## V_O in a-In-Ga-Zn-O (In:Ga:Zn = 1:4:1), mean over sites
HSE06 (relaxed in HSE06) results
remark: a learned potential made the glass; not checked against measurements
lowest single-hop barrier (charge +2, the vacancy moves): 0.67 eV

## reaction Pt(Cp)* + O* → Pt* + cyclo[CH(O)CHCHCHCH]* on Pt(111)
harmonic transition-state theory on optB88-vdW//rev-vdW-DF2 results
remark: the same calculation in rev-vdW-DF2 missed its lab check on barriers; the saddle is only one stage's, and another may be higher; a much lower path may exist; DFT didn't follow the whole path
log10 of the forward rate constant in s⁻¹ (200 °C, per site at unit coverages): -2.8
log10 of the forward rate constant in s⁻¹ (300 °C, per site at unit coverages): -0.2
log10 of the forward rate constant in s⁻¹ (400 °C, per site at unit coverages): 1.6
log10 of the backward rate constant in s⁻¹ (300 °C, per site at unit coverages): 4.3

## initial complex of GeH(CH3)3 with Al(CH3)3 on the gas-phase ligand-exchange pathway to Ge(CH3)4 + AlH(CH3)2, singlet
PW6B95-D3(BJ)//ωB97X-D3(BJ) results
remark: not checked against measurements
enthalpy at 298 K relative to the separated reactants: -32.2 kJ/mol

## gaseous Co(SiH3), name: (silyl)cobalt
binary-encounter-Bethe (BEB) theory on G0W0 levels//ωB97X-D3(BJ) results
remark: not checked against measurements
total electron-impact ionization cross section at 50 eV: 8.77 Å²
total electron-impact ionization cross section at 70 eV: 9.16 Å²
total electron-impact ionization cross section at 100 eV: 9.02 Å²
total electron-impact ionization cross section at 200 eV: 7.56 Å²
total electron-impact ionization cross section at 500 eV: 4.80 Å²
total electron-impact ionization cross section at 1000 eV: 3.03 Å²

## short-circuited Ir/o-Hf0.5Zr0.5O2/Ir heterostructure (polar Pca2_1 phase, all layers (111)-oriented), 6 cation planes thick, ordered alloy, fcc Ir strained to fit the film, abrupt single-domain model, polarization counted from cubic fluorite, polarized from bottom to top, with one O vacancy just under cation plane 6 from the bottom (by its place in the cubic fluorite), on a site that is fourfold in the bulk, one per 45 Å², neutral cell, planes counted from the interface that the polarization points away from
r2SCAN+rVV10 results
remark: not checked against measurements
out-of-plane polar cation-anion offset in cation plane 1: 0.09 Å
out-of-plane polar cation-anion offset in cation plane 2: 0.14 Å
out-of-plane polar cation-anion offset in cation plane 3: 0.13 Å
out-of-plane polar cation-anion offset in cation plane 4: 0.13 Å
out-of-plane polar cation-anion offset in cation plane 5: 0.10 Å
out-of-plane polar cation-anion offset in cation plane 6: 0.39 Å

## polar Pca2₁ phase of HfO2 with 12.5 cat.% Ce, (111) film at +2% biaxial strain, one quasi-random Hf28Ce4O64 cell, uniform polarization reversal with the polar and spacer layers swapping roles
DFT-LDA results
remark: not checked against measurements
energy of the reversed state relative to the start, with the dopants left in place: 6.1 meV per formula unit
spontaneous polarization (half the charge switched along c): 46.6 μC/cm²

## w-AlN, Cd_Al center, charge 0, spin 1/2, about C3v symmetry, nucleus: Al with 4 N at 1.89 to 1.90 Å, 2.8 Å from the atom with the most spin
DD-PBE0 on HSE06 geometries results
remark: the isotropic part lacks core polarization
isotropic ²⁷Al hyperfine coupling a: 5.48 MHz
axial ²⁷Al hyperfine coupling b (A∥ = a + 2b): 0.34 MHz

## cubic Y2O3, Ni_i center
r2SCAN with HSE06 band edges results
remark: a lower state may be missing; less sure for a partly filled d or f shell; the host's gap may be too narrow
transition level above valence band (+2/+1): 2.75 eV
transition level below conduction band (+2/+1): 2.91 eV
transition level above valence band (+1/0): 3.37 eV
transition level below conduction band (+1/0): 2.29 eV

## bare Mo(110) surface, C atom (bonded to 2 H, O and C; one of 4 alike) of intact adsorbed Hf(OEt)4, coverage 0.65 per nm²
PBEsol ΔSCF on r2SCAN+rVV10 geometries results
remark: its lab check passed, but had no case like this
core-level C 1s binding energy (from the Fermi level, calibrated to one measured line): 286.05 eV

## one Re atom on free-standing monolayer 1H-NbS2 with one S vacancy in the upper face
r2SCAN+rVV10 on rev-vdW-DF2 geometries results
remark: this method missed its lab check; noisy, as this method makes the sheet falsely magnetic
binding energy (at its deepest site, against the free atom, positive if bound): 5.64 eV
energy relative to the free atom (at the transition state for passing through): -3.76 eV
energy relative to an adatom on the pristine sheet (at its deepest site): 0.34 eV
energy relative to an adatom on the pristine sheet (at the transition state for passing through): 2.22 eV

## Cu on Si's site near the interface of pseudomorphic Si0.75Ge0.25 on Si(001), 2.0 Å into the Si from interface 1, at a site bonded to 4 Si
HSE results
remark: one site in one model
effective correlation energy U (charge 0): 0.33 eV
effective correlation energy U (charge -1): 0.46 eV
effective correlation energy U (charge -2): 0.39 eV

## CH2NC adsorbed on Al/Cu-terminated η2-CuAl(001) (axes b < c < a)
rev-vdW-DF2 results
shortest bond from adsorbate C to surface Cu: 1.93 Å
shortest bond from adsorbate C to surface Al: 1.98 Å
shortest bond from adsorbate N to surface Al: 1.96 Å
longest C-N bond length within the adsorbate: 1.44 Å
C-H bond length within the adsorbate: 1.10 Å

## TiSi (Pnma, no. 62), iridium diffusion via vacancies, on Ti's site, paired with a vacancy of Ti, axes b < c < a
r²SCAN results
remark: not checked against measurements
solute-vacancy binding energy (positive if they attract): 0.60 eV

## gas-phase oxidative-addition pathway from Ru(CH2CHCHCH2)(CO)2 + GeH4 to RuH(CH2CHCHCH2)(GeH3)(CO)2
ωB97X-D3(BJ) results
remark: a species has a lower, rearranged form
reaction entropy at 298 K and 1 bar: -155.2 J/(mol K)
zero-point contribution to the reaction enthalpy: 9.1 kJ/mol

## bare Ir(111) surface, C atom (bonded to O and Co, and to Ir of the surface; one of 4 alike) of intact adsorbed dicobalt hexacarbonyl tert-butylacetylene, coverage 0.63 per nm²
RPBE ΔSCF on r2SCAN+rVV10 geometries results
remark: not checked against measurements; partly dissociated, with a bond stretched by over 18%; at best metastable, as a reacted form is lower
core-level C 1s binding-energy shift (relative to C bonded to O and Co in gaseous CCTBA, a mean over 6 such atoms, after adding the adsorbate-free surface's work function): -1.99 eV

## a bilayer of GaSe-type Ga2SSe (S-Ga-Ga-Se from the bottom) on SnS2 in AbC BccB stacking, sites lettered from the bottom, anions in capitals, strained to a common lattice
r2SCAN+rVV10 results
remark: not checked against measurements
energy relative to AbC AbbA stacking: -0.85 meV per unit cell
interlayer spacing between the facing atomic planes: 3.130 Å
electrostatic potential step (vacuum above minus below): 249.3 mV
interlayer shear mode of rigid layers: 16.5 cm-1
interlayer breathing mode of rigid layers: 30.5 cm-1
electron transfer from the lower layer to the upper: -1.40 ×10¹² cm⁻²

## α-Al2O3, Ta_Al center, net spin 1 μB at charge -3 and 0 μB at charge -4, in a metastable form at charge -3
DD-r2SCAN results
remark: one charge is never the lowest (negative U); an unsure charge correction; such barriers missed their lab check, and real ones can be far lower
classical capture barrier from the configuration-coordinate curves (electron capture at charge -3): 0.11 eV
Marcus capture barrier (electron capture at charge -3): 0.11 eV

## outward migration of oxygen at the Si/Ti-terminated (0001) surface of Ti5Si3, 2.1 O atoms/nm², from its most stable site up to 2.15 Å deep to that on the surface
BEEF-vdW + harmonic transition-state theory on rescaled rev-vdW-DF2 geometries and vibrations results
remark: not checked against measurements
log10 of the rate constant in s⁻¹ (200 °C): -2.2
log10 of the rate constant in s⁻¹ (300 °C): 0.4
log10 of the rate constant in s⁻¹ (400 °C): 2.2

## gaseous Te(SiH3)2, name: bis(silyl)tellurium
binary-encounter-Bethe (BEB) theory on G0W0 levels//ωB97X-D3(BJ) results
remark: not checked against measurements
electron energy at the peak of the ionization cross section: 54 eV

## 4H-SiC (P6_3mc, no. 186), (Be_Si–Sc_Si) defect complex, 4H polytype, charge -1, on the Si site with 4 C at 1.88 to 1.89 Å, atom: C with 1 Be at 1.77 Å, 2 Si at 1.87 to 1.88 Å and 1 Sc at 2.21 Å, 1.8 Å from the defect
r2SCAN ΔSCF results
remark: such values missed their lab check; HSE06 may give another structure; less sure, as charge may have moved towards the hole
core-level C 1s binding-energy shift (relative to the same site in the perfect crystal): -0.73 eV
core-level C 1s binding-energy shift (relative to the mean over C's sites in the perfect crystal): -0.76 eV
final-state (screening) part of the C 1s shift (relative to the same site in the perfect crystal): -1.08 eV

## CH3 on C6H6-precovered (1.8 nm⁻²) Si-terminated tetragonal MoSi2(112), 1.65 nm² cell
RPBE//rev-vdW-DF2 results
remark: the same calculation in rev-vdW-DF2 missed its lab check on clean surfaces; an adsorbed state may be short-lived
adsorption energy (negative if bound): -2.13 eV

## O_i near the SiO2/Si0.5Ge0.5(001) interface, Si0.5Ge0.5 coherently strained to Si, 3.7 Å into the amorphous SiO2 from interface 2, bonded to 1 O + 1 Si at charge 0, bonded to 2 Si at charge -2
HSE results
remark: one site in one model; its depth differs with its charge
net spin moment (charge state -1): 1 μB
length of the O atom's shortest bond, to Si (charge state -1): 1.677 Å
intrinsic atomic orbital (IAO) charge of the O atom (charge state -1): -0.56 e
largest Hirshfeld spin of one atom, on O (charge state -1): 0.82 μB

## amorphous gallium zinc oxide with an atomic Ga:Zn ratio of 1:1, Zn atom (with a share of the trapped electrons; neighbours O at 1.95, 1.98 and 2.03 Å; nearest metal Zn at 2.48 Å; 2.08 Å from the defect) at an O vacancy (charge 0; the missing O was bonded to 1 Ga and 3 Zn; nearest metals Zn at 1.4 Å, Zn at 1.8 Å, Zn at 2.1 Å, Ga at 2.2 Å and Ga at 3.5 Å)
r2SCAN ΔSCF results
remark: not checked against measurements; a learned potential made the glass
core-level Zn 2p binding-energy shift (relative to its element's mean in the defect-free film): -0.06 eV

## tetragonal TiSrO3, Rh_Ti center, charge +1, spin 1, about C1 symmetry, nucleus: Sr with 12 O at 2.66 to 2.86 Å, 3.38 Å from the atom with the most spin
DD-PBE0 on HSE06 geometries results
remark: some of the distortion may be the host's own; the isotropic part lacks core polarization
isotropic ⁸⁷Sr hyperfine coupling a: -0.98 MHz
axial ⁸⁷Sr hyperfine coupling b (A∥ = a + 2b): -0.26 MHz